When CdO in P63/m is calculated with DFT-r2SCAN, the calculated band gap is 0.48 eV. Experimentally, CdO (Fm-3m) has an optical gap of 2.5 eV.